We ran PBEsol + Landauer transport on a CsCl-type NiAl bicrystal with Si-for-Ni substitution at its Σ5 (210)[001] symmetric tilt boundary (2.73 solute atoms per nm²) (remark: the same calculation in r2SCAN missed its lab check on pure metals' clean boundaries; may not be converged) and found that its segregation-induced change in GB specific resistance is 0.184 fΩ m², its specific resistance (resistance × area) is 0.967 fΩ m², its average probability of electron reflection is 49.7 % and its Landauer conductance per unit cross-sectional area is 0.5142 ×10¹⁵ S/m².
When Ti at the Σ3 (112)[1-10] coherent twin boundary in bcc Mo (substituting for Mo, 2.74 solute atoms per nm²) is calculated with LAK + Landauer transport (remark: the same calculation in r2SCAN missed its lab check on pure metals' clean boundaries; the solute hardly binds there; the solute's site lies off the boundary plane; may not be converged), the segregation-induced change in GB specific resistance is 0.117 fΩ m², the specific resistance (resistance × area) is 0.793 fΩ m², the average probability of electron reflection is 47.8 % and the Landauer conductance per unit cross-sectional area is 0.6021 ×10¹⁵ S/m².
When Ag at the Σ11 (113)[1-10] symmetric tilt grain boundary in fcc Cu (substituting for Cu, 3.14 solute atoms per nm²) is calculated with LAK + Landauer transport (remark: the same calculation in r2SCAN missed its lab check on pure metals' clean boundaries; may not be converged), the segregation-induced change in GB specific resistance is 0.0133 fΩ m², the specific resistance (resistance × area) is 0.0803 fΩ m², the average probability of electron reflection is 8.33 % and the Landauer conductance per unit cross-sectional area is 1.037 ×10¹⁵ S/m².
When Ni guest atoms at the symmetric (10-12)[1-210] tilt boundary of hcp Ru (substituting for Ru, 2.92 solute atoms per nm²) is calculated with r²SCAN + Landauer transport (remark: this method missed its lab check on pure metals' clean boundaries; may not be converged), the segregation-induced change in GB specific resistance is -0.040 fΩ m², the specific resistance (resistance × area) is 0.504 fΩ m², the average probability of electron reflection is 46.7 % and the Landauer conductance per unit cross-sectional area is 0.9268 ×10¹⁵ S/m².
When RuAl (CsCl structure) Σ3 (112)[1-10] STGB containing Mg substituted for Ru (4.59 solute atoms per nm²) is calculated with r²SCAN + Landauer transport (remark: this method missed its lab check on pure metals' clean boundaries; the solute changed the boundary's structure; may not be converged), the segregation-induced change in GB specific resistance is 1.17 fΩ m², the specific resistance (resistance × area) is 1.82 fΩ m², the average probability of electron reflection is 71.3 % and the Landauer conductance per unit cross-sectional area is 0.3919 ×10¹⁵ S/m².
We ran r²SCAN + Landauer transport on Zn at the Σ5 (210)[001] symmetric tilt grain boundary in fcc Rh (substituting for Rh, 1.24 solute atoms per nm²) (remark: this method missed its lab check on pure metals' clean boundaries; may not be converged) and found that its segregation-induced change in GB specific resistance is 0.069 fΩ m², its specific resistance (resistance × area) is 0.378 fΩ m², its average probability of electron reflection is 47.1 % and its Landauer conductance per unit cross-sectional area is 1.246 ×10¹⁵ S/m².
We ran PBEsol + Landauer transport on Cl at the Σ5 (210)[001] symmetric tilt grain boundary in fcc Ir (substituting for Ir, 6.05 solute atoms per nm²) (remark: the same calculation in r2SCAN missed its lab check on pure metals' clean boundaries) and found that its segregation-induced change in GB specific resistance is 0.323 fΩ m², its specific resistance (resistance × area) is 0.773 fΩ m², its average probability of electron reflection is 61.5 % and its Landauer conductance per unit cross-sectional area is 0.7951 ×10¹⁵ S/m².
When Cl substituting for Si at the (131) twin boundary in C54 TiSi2 (1.37 solute atoms per nm², with a the shortest axis and c the longest) is calculated with r²SCAN + Landauer transport (remark: this method missed its lab check on pure metals' clean boundaries; may not be converged), the segregation-induced change in GB specific resistance is 0.010 fΩ m², the specific resistance (resistance × area) is 1.95 fΩ m², the average probability of electron reflection is 54.9 % and the Landauer conductance per unit cross-sectional area is 0.2816 ×10¹⁵ S/m².